Q: What does PBE give for Fe2CoPd (space group P4/mmm)?
A: The single-crystal elastic constant C12 is 88.40 GPa, the single-crystal elastic constant C13 is 150.0 GPa, the single-crystal elastic constant C33 is 239.7 GPa, the single-crystal elastic constant C44 is 93.04 GPa and the largest local spin magnetic moment μ_spin is 2.856 Bohr magnetons.

Task: estimate the PBE result for CdAlInTe4 (space group I-4).
Answer: single-crystal elastic constant C12 17.00 GPa, single-crystal elastic constant C13 16.72 GPa, single-crystal elastic constant C33 35.73 GPa, single-crystal elastic constant C44 18.34 GPa, VRH Poisson's ratio 0.244 and longitudinal wave velocity of the polycrystalline aggregate 2.843 km/s